rock-salt TaC (Fm-3m, No. 225)
functional: AM05
density of electronic states g(E) within roughly 0.4 eV on either side of the Fermi level: 0.315 states/eV per atom

UN2 (Fm-3m)
functional: HSE06
enthalpy of formation: -1.51 eV atom⁻¹

Sr₃Al₃Ge₂SbO₁₄ (P321, No. 150), silver incorporated on the strontium sublattice, 1 in 6
functional: PBEsol
net spin magnetisation per cell: 1 μ_B
highest spin magnetic moment among all atomic sites: 0.373 μ_B

BaMn₂C₂ (I4/mmm, No. 139), (101)-oriented surface, 10.2 Å film
functional: r2SCAN
remark: doubtful
work function Φ: 3.67 eV

Ti₃GaC (Pm-3m, No. 221), neutral gallium vacancy, 40-atom cell
functional: PBEsol
density of electronic states g(E) within roughly 0.4 eV on either side of the Fermi level: 0.725 states/eV per atom

IrCo2 (C2/m)
functional: r2SCAN
magnetization M: 1.48 μ_B/atom

Al₆P₂As₃Sb (P3m1, No. 156), neutral phosphorus on the arsenic site (site 3 of 3), 48-atom cell, from the pure elements
functional: HSE06
remark: doubtful: it includes the strain energy of another functional's geometry
formation energy E_f: -0.16 eV

Co₃Ni₅Cu₂ (P3m1, No. 156)
functional: HSE06
remark: doubtful: the cell isn't fully relaxed
enthalpy of formation: -0.04 eV atom⁻¹

Ga₅AlN₆ (Pmm2, No. 25), neutral interstitial fluorine, 48-atom cell, from the pure elements
functional: r2SCAN+D4
formation energy E_f: 1.03 eV

Sc₃MoO₆ (R-3, No. 148), hafnium incorporated on the scandium sublattice, 1 in 12
functional: PBEsol
substitution energy: 1.26 eV

Ti2SbTe2 (R-3m), sheet, 3 layers
functional: r2SCAN+D3(BJ)
mean distance to the closest neighbouring atom: 2.764 Å
thickness d from the bottommost to the topmost atom: 26.28 Å
mean layer spacing: 9.825 Å

CaInVF₆ (P312, No. 149), neutral fluorine interstitial, 27-atom cell
functional: CAM-B3LYP
calculated E_gap (HOMO-LUMO): 0.000 eV
net spin magnetisation per cell: 5 μ_B
highest spin magnetic moment among all atomic sites: 1.609 μ_B

Fe₅Pt₄Ni (Pmmm, No. 47), (110)-oriented surface, 4.3 Å film
functional: PBEsol+DMFT
largest lasting magnetic moment of any d shell in the paramagnetic regime: 2.923 μ_B
largest instantaneous d-shell moment m_inst: 3.038 μ_B

RhPdAs, (10-10) slab, about 11 Å thick (on the ordered crystal's own axes), with Ni for the outermost Pd
functional: HISS
calculated E_gap: 0.00 eV

hexagonal La₂O₃ (P-3m1, No. 164), neutral oxygen interstitial, 30-atom cell
functional: PBEsol
calculated largest eigenvalue gap in the neighborhood of the Fermi level: 3.481 eV
calculated E_gap (HOMO-LUMO): 3.481 eV
experimental value: undoped La2O3 (P-3m1): band gap 6.0 eV

ordered GaP₀.₄Sb₀.₆ (R3m, No. 160), (11-20)-oriented surface, 6.2 Å film
functional: r2SCAN
electron affinity χ: 4.68 eV

Sn₂GeTe₂Se₂ (C2/m, No. 12)
functional: LDA
calculated E_gap: 0.00 eV

PtSi₄P₄ (P1, No. 1), gallium incorporated on the silicon sublattice (site 4 of 4), 1 in 16
functional: HSE06
substitution energy: -0.14 eV

Mn (Cmcm, No. 63), neutral vacancy (11-fold site), 24-atom cell
functional: PBEsol
average outward movement of the atoms coordinating the defect site: -0.092 Å
maximum host-atom displacement: 0.491 Å

RbZnP (P-6m2, No. 187), germanium incorporated on the phosphorus sublattice, 1 in 12
functional: PET-OMat-S (machine-learned potential)
substitution energy: 1.66 eV

Hf₃Si₂ (P4/mbm, No. 127)
functional: HSEsol
density of electronic states g(E) within roughly 0.4 eV on either side of the Fermi level: 0.511 states/eV per atom

Li₃LaAs₂ (P-3m1, No. 164), (10-10)-oriented surface, 14.9 Å film
functional: HSE12s
calculated E_gap: 0.81 eV

ordered CsCuS₀.₅Se₀.₅ (Amm2, No. 38), (010)-oriented surface, 5.4 Å film
functional: HSE06
calculated E_gap: 2.25 eV

RbCrSe₂ (R3m, No. 160)
functional: PBEsol+U
highest spin magnetic moment among all atomic sites: 3.316 μ_B